Computed values

We ran r²SCAN molecular dynamics on the recoil ejection of SiCl from the surface of hydrogen-terminated silicon (100)-(2×1) with singly capped dimer atoms and 6.8 × 10¹⁴ cm⁻² of chlorine in place of hydrogen (kick along the outward normal to the group SiCl as a whole, which has 3 Si-Si bonds to the surface and whose Si lies 1.94 Å below the highest atom, 1.18 nm² cell at 0 K, one trajectory after a recoil of 9.526 eV) and found that its maximum magnitude of the restoring force acting on the outgoing SiCl is 4.79 eV/Å, its SiCl height relative to its initial position at maximum force is 1.17 Å, its outgoing polar angle θ_out of SiCl at the point of escape is 31 degrees, its lateral kinetic energy of SiCl as it clears the surface is 0.18 eV, its E_kin (rot. + vib.) of the outgoing SiCl as it escapes the surface is 0.52 eV and its kinetic energy Ek of the slab as the SiCl comes free of the surface is 1.09 eV.